Calculated properties

Formula, Space group, Case, Method, Remark, Result
AlAs (aluminum arsenide), F4̄3m, "(110) biaxial tension, equal in-plane strains, zero out-of-plane normal stress", DFT-r2SCAN, -, ε_zz at ε_xx = ε_yy = 12% -3.8 %; ε_zz at ε_xx = ε_yy = 14% -4.1 %; ε_zz at ε_xx = ε_yy = 16% -4.1 %; ε_zz at ε_xx = ε_yy = 18% -4.3 %; ε_zz at ε_xx = ε_yy = 20% -4.4 %; ε_zz at ε_xx = ε_yy = 22% -4.4 %
diffusion of the pair of substitutional W and a vacancy on Si sites along the (112)[1-10] symmetric tilt grain boundary in C11b MoSi2, -, -, RPBE, "not checked against measurements; the defect's lowest form includes an antisite, and might come apart", "migration energy barrier in the [11̄0] direction 2.55 eV; migration energy barrier in the [111̄] direction 3.50 eV; lowest activation energy for migration along the boundary minus that in the bulk 1.51 eV; migration barrier in the easiest direction minus the bulk's, plus the segregation energy -0.92 eV"
chd adsorbed on Ir(111) precovered with 1.9 (Cp) per nm², -, "1.61 nm² cell, chd: 1,3-cyclohexadiene", rev-vdW-DF2, this method missed its lab check on clean surfaces; the layer has a lower arrangement that the search missed; the clean surface's cell may differ in width, "E_ads − E_ads(clean surface), positive if weaker 0.37 eV"
scandium interfacial diffusion at the coincidence-lattice interface of Ru(0001) against Ti-terminated TiN(111), -, "domain-matched at 16:13 surface unit cells, 13.9° twist, TiN carrying strains of 0.3% and 0.3%", DFT-PBEsol, the same calculation in r2SCAN missed its lab check; an idealized interface, "activation energy Q for diffusion parallel to [21̄1̄0], incl. any defect formation 4.21 eV; activation energy Q for diffusion parallel to [011̄0], incl. any defect formation 4.21 eV; minimum activation energy over directions, referenced to bulk diffusion -0.87 eV; Q_gb − Q_v + E_seg (minimum over directions, E_seg < 0 for segregation) -1.20 eV"
Ga-Zn-O in the amorphous phase (Ga:Zn at. ratio 2:1), -, "O atom (neighbours Ga at 1.85 Å (which has 4 O), Ga at 1.87 Å (4 O), Ga at 1.97 Å (5 O)) (the higher in initial-state shift of 2 such), quenched structure 3, no defects", HSE06 ΔSCF on r2SCAN geometries, not checked against measurements; a learned potential made the glass, "E_B(O 1s) − ⟨E_B(O 1s, defect-free film)⟩ 0.75 eV"
Ga-Zn-O in the amorphous phase (Ga:Zn at. ratio 1:1), -, "O atom (neighbours Ga at 1.85 Å (which has 4 O), Ga at 1.94 Å (4 O), Ga at 2.00 Å (5 O), Zn at 2.13 Å (4 O); 3.28 Å from the defect) at an O vacancy (charge +2; the missing O was bonded to 2 Ga and 1 Zn; nearest metals Ga at 2.7 Å, Ga at 3.2 Å, Ga at 3.3 Å, Zn at 3.4 Å and Ga at 3.5 Å)", r2SCAN with half a core hole, such values missed their lab check; a learned potential made the glass; includes a lasting rearrangement of the glass, defect-induced shift of the same atom's O K-edge onset -0.15 eV; shift in the center of gravity of the O K-edge absorption relative to the same atom without the defect 0.52 eV
otherwise clean GaSb(110), -, "reaction PH3(g) + CH3* → PH2* + CH4(g) (exchange with a surface group; the molecule's H atom bonds to the surface group's C atom, and the rest of the molecule stays on the surface) at a surface Ga atom, a neighbouring Sb bears H, 1.58 nm² cell", ωB97M-V//r2SCAN+rVV10, not checked against measurements, "adsorption energy of the reactant before it reacts (negative values mean binding) -0.86 eV; E(separated products) − E(separated reactants) -0.69 eV; reaction energy to the adsorbed product state, referenced to the separated reactants, before desorption -0.96 eV; desorption energy of the gaseous product 0.26 eV"
a-AlF₃, -, "ligand transfer F* + Hacac → acac* + HF, which hands acac to a top Al atom (originally bonded to 5 F), 1.39 nm² surface cell", rev-vdW-DF2//r2SCAN+rVV10, not checked against measurements; one site of one small amorphous model, "ΔE_ads before reaction (negative if bound) -1.93 eV; reaction energy to the adsorbed products, referenced to the separated reactants, excluding desorption -0.98 eV; net reaction energy including product desorption, relative to the separated reactants, for the lowest-energy surface form found -0.38 eV"
ordered Mg₀.₅Zn₀.₅Se, P4̄m2, "Cr atom occupying a Zn lattice site, atomically ordered alloy, each species in equilibrium with its pure elemental phase", rev-vdW-DF2 with HSE06 band edges, not checked against measurements, formation energy ΔE_f with the Fermi level at the center of the bandgap 1.69 eV; q minimizing the formation energy E_f(q) at E_F = E_g/2 above the VBM 0.00 e
cubic yttrium oxide, -, "N atom occupying an O lattice site complexed with a Ge atom occupying an Y lattice site, charge -1, spin 1/2, on the Y site with 6 O at a mean 2.28 Å, about C1 symmetry, nucleus: O with 1 Ge at 1.95 Å and 3 Y at 2.31 to 2.48 Å, 1.95 Å from the atom with the most spin", DFT-HSE06, this charge is never the stable one, Fermi contact hyperfine coupling a_iso of ¹⁷O -79.2 MHz; anisotropic ¹⁷O hyperfine coupling constant b (A∥ = a + 2b) -15.1 MHz; eQV_zz/h at the ¹⁷O nucleus -4.96 MHz; quadrupole asymmetry parameter 0.07; Voronoi spin population of the atom 0.101 electrons; integrated s spin density inside the atomic PAW sphere 0.009 electrons
ordered Hf₀.₅Zr₀.₅O₂, P1̄, "As atom occupying an O lattice site, ordered alloy, 2i site coordinated by 1 Hf, 2 Zr and 1 O, mean distance 2.20 Å", DD-RSH-CAM, the carriers may be the host's own; a charge may not be stable; a further charge may be stable; this method missed its lab check, lowest stable charge state -3 e
"Br-covered Pd(111) at a coverage of 5.1 Br atoms/nm², starting from the clean surface", -, 0.79 nm² surface cell, rev-vdW-DF2//r2SCAN+rVV10, its electronic state is in doubt; r2SCAN+rVV10 missed its lab check on level shifts; r2SCAN+rVV10's magnetism here may be an artefact, WF 5.37 eV; work function shift with respect to the unmodified surface -0.13 eV
wurtzite gallium nitride, P6₃mc, "vacant Ga site complexed with a P atom occupying a N lattice site, total magnetic moment 1 μB for q = -2 and 0 μB for q = -3", DD-r2SCAN, the same atoms are lower as another defect; such values missed their lab check, "vertical luminescence energy for conduction-band electron capture, initial defect charge -2 0.09 eV; Franck-Condon photoionization energy for electron release from charge -3 1.08 eV; vertical photoluminescence energy for hole capture at charge -3 2.61 eV; vertical photoionisation energy for hole release from charge state -2 3.60 eV"
w-aluminum nitride, -, "native N interstitial complexed with an Y atom occupying an Al lattice site, charge +1, spin 1, about C1 symmetry, nucleus: Al with 5 N at 1.85 to 2.30 Å, 2.3 Å from the atom with the most spin", DFT-HSE06, the isotropic part lacks core polarization, smallest-magnitude principal component of A(²⁷Al) 2.07 MHz; intermediate-magnitude principal value of the ²⁷Al hyperfine tensor 2.35 MHz; aluminum-27 A-tensor principal value with the largest magnitude 8.97 MHz
Ni3Si, Pm-3m, "interstitial Ar, most stable site, Ar taken from Ar gas", RPBE on rescaled r2SCAN geometries, "not checked against measurements; the lowest interstitial has a host atom off its site, which may take a high barrier to reach; in the undisturbed crystal it would dissolve less, bind to vacancies more strongly and perhaps move faster; the small cell strains the interstitial, raising its energy", energy of solution ΔE_sol (ZPE not included) 11.15 eV; dissolution energy with r2SCAN zero-point correction 11.19 eV
"thermal ALD of TiSi2 on Si-terminated C49-TiSi2(021) (axes a < c < b) from Ti(N(CH3)2)3Cp, then SiH2Cl2", -, "doses: 10 Pa for 2 s then 100 Pa for 10 s, with 5 s purges", a mean-field microkinetic model on optB88-vdW//rev-vdW-DF2 (worse than guessing on published processes), "this model missed its lab check; the model has no sink for the precursor's carbon, so any that stays limits growth; some by-products' volatility is assumed; no growth of TiSi2, with solid Si3N4 favoured; that may be false, as this functional puts deposition too far uphill", net Si GPC at 100 °C 0.00 atoms/nm²; net Ti GPC at 100 °C 0.00 atoms/nm²; net Si GPC at 200 °C -0.0072 atoms/nm²; net Ti GPC at 200 °C 0.00 atoms/nm²; net Si GPC at 300 °C 0.00 atoms/nm²; net Ti GPC at 300 °C 0.00 atoms/nm²
alpha-germanium, -, "Cr at a substitutional site, at the measured lattice, charge 0, spin 1, about Td symmetry, nucleus: Ge with 4 Ge at 2.45 Å, 6.21 Å from the atom with the most spin, mean of 12 alike", r2SCAN on HSE06 geometries, may be spin-contaminated; the isotropic part lacks core polarization, ⁷³Ge Fermi contact hyperfine interaction 1.86 MHz; anisotropic ⁷³Ge hyperfine coupling constant b (A∥ = a + 2b) 0.47 MHz
HNMe2 adsorbed on bare amorphous HfO2, -, "coverage 0.84 per nm², intact", HSE06-D3//r2SCAN+rVV10, "not checked against measurements; one small patch, and a learned potential made the glass", "adsorption energy, negative when adsorption is favourable -2.03 eV"
ordered ZnSe₀.₂₅S₀.₇₅, P4̄3m, "Ni interstitial, alloy with ordered site occupancies", DFT-HSE06, -, Ni–S nearest-neighbour bond length for charge +2 2.56 angstrom; Ni–S nearest-neighbour bond length for charge +1 2.33 angstrom; Ni–S nearest-neighbour bond length for charge 0 2.23 angstrom
Ga-Zn-O in the amorphous phase (Ga:Zn at. ratio 5:1), -, "O atom (bonded to 3 Ga; 2.55 Å from the defect) at an O vacancy holding one H (charge -1; as H on metal; the missing O was bonded to 3 Ga; nearest metals Ga at 1.8 Å, Ga at 1.8 Å, Ga at 2.5 Å, Ga at 3.4 Å and Ga at 3.7 Å)", HSE06 on r2SCAN geometries, such values missed their lab check; a learned potential made the glass; metals trap two of the electrons, C_Q (e²qQ/h) of ¹⁷O 5.49 MHz
HfSiO₄ (hafnium silicate), I4₁/amd, "Mn atom occupying a Hf lattice site, charge +1, spin 2, about Cs symmetry, nucleus: Si with 4 O at 1.57 to 1.66 Å, 3.52 Å from the atom with the most spin", PBEsol on HSE06 geometries, the ground state is unsure, Voronoi spin population of the atom -0.010 electrons
In-Zn-O in the amorphous phase (In:Zn at. ratio 2:1), -, "O atom (bonded to 4 In at 2.13 to 2.23 Å), quenched structure 5, no defects", LAK on r2SCAN geometries, such values missed their lab check; a learned potential made the glass, C_Q (e²qQ/h) of ¹⁷O -2.17 MHz
a-Ga₂O₃, -, "O atom (bonded to 3 Ga at 1.78 to 2.01 Å), quenched structure 5, no defects", r2SCAN with semicore states, such values missed their lab check; a learned potential made the glass, C_Q (e²qQ/h) of ¹⁷O -4.83 MHz
gaseous CH2FCH2, -, name: 2-fluoroethyl radical, binary-encounter-Bethe (BEB) theory on G0W0 levels//ωB97X-D3(BJ), not checked against measurements, total electron-impact ionization cross section Q_ion(10 eV) 0.0500 Å²; total electron-impact ionization cross section Q_ion(12 eV) 0.205 Å²; total electron-impact ionization cross section Q_ion(15 eV) 0.557 Å²; total electron-impact ionization cross section Q_ion(20 eV) 1.68 Å²; total electron-impact ionization cross section Q_ion(30 eV) 3.76 Å²; total electron-impact ionization cross section Q_ion(50 eV) 5.74 Å²
Si at the Σ13 (431)[1̄11] symmetric tilt grain boundary in bcc W, -, "solute on the W site 2.4 Å away from the interface plane, boundary area of 1.02 nm² per solute atom", DFT-r2SCAN, this method missed its lab check, segregation energy from substitutional solution in bulk tungsten (negative when the solute is bound) -0.59 eV
a single Co adatom on Au(111) under 1.5% of biaxial tension, -, -, transition-state theory on r2SCAN+rVV10, "not checked against measurements; the prefactor is assumed, and may be tenfold off", Γ_ex per path for adatom exchange with a surface atom at 25 °C 20 s⁻¹; Γ_ex per path for adatom exchange with a surface atom at 100 °C 3600 s⁻¹; Γ_ex per path for adatom exchange with a surface atom at 250 °C 1.3e+06 s⁻¹; Γ_ex per path for adatom exchange with a surface atom at 400 °C 3.5e+07 s⁻¹
4H-silicon carbide, P6₃mc, "native C interstitial complexed with a C-on-Si antisite, 4H polytype, charge +1, spin 1/2, on the quasi-cubic site of Si, about Cs symmetry, nucleus: Si with 4 C at 1.87 to 1.89 Å, 2.75 Å from the atom with the most spin, mean of 2 alike", DFT-HSE06, the isotropic part lacks core polarization, ²⁹Si principal hyperfine coupling constant (smallest in magnitude) -53.1 MHz; ²⁹Si A-tensor principal component of second-largest magnitude -53.7 MHz; largest-magnitude principal value of the ²⁹Si hyperfine tensor -68.3 MHz
TiO₂ (amorphous), -, "reaction Ti-O + HCl → Ti-Cl + H-O of one molecule with one Ti-O bond, one scissile bond of 1.92 Å selected for a low-lying transition state, with 5 O around the target Ti and 3 Ti around the leaving O, whose other bonds are at 101° and 131° to it", rev-vdW-DF2 on r2SCAN+rVV10 geometries, not checked against measurements; a learned potential made the glass; the search is unsure in glasses with a metal, E(pre-reaction complex) − E(empty glass) − E(free molecule) 0.42 eV
PtSSe (S-Pt-Se from the top) on ZrS₂ halfway between AbC AcB and AbC BaC stacking, -, "stacking listed bottom to top, anions in uppercase, layers strained to a common in-plane lattice constant", rev-vdW-DF2, not checked against measurements, electrostatic potential of the top vacuum region relative to the bottom one -662.6 mV
Zr diffusion in bulk fcc Rh, -, -, DFT-PBEsol, the same calculation in r2SCAN missed its lab check, "Arrhenius activation energy for diffusion, including any point-defect formation term 3.80 eV"
amorphous Al2O3 on amorphous InGa3Zn2O8, -, Ga atom (bonded to 4 O at 1.81 to 1.89 Å; 2.4 Å from the defect's centre; 0.4 Å into the amorphous InGa3Zn2O8 from the interface) at an O vacancy (charge +2; 0.2 Å into the amorphous InGa3Zn2O8 from the interface) in a stack, PBEsol ΔSCF on HSE06 geometries, atoms' shifts narrowly missed their lab check; one small model of the interface; includes a wider rearrangement of the stack, "Ga 2p CLS vs. the same atom with the defect absent 0.43 eV; initial-state component of the Ga 2p CLS vs. the same atom in the defect-free cell 0.34 eV; Ga 2p ΔBE, final-state part (with defect minus without, same atom) 0.09 eV"
In-Ga-O in the amorphous phase (In:Ga at. ratio 1:1), -, "Ga atom (bonded to 5 O at 1.83 to 1.98 Å), quenched structure 6, no defects", LAK on r2SCAN geometries, such values missed their lab check; a learned potential made the glass, quadrupole interaction constant C_Q of the ⁷¹Ga nucleus 28.1 MHz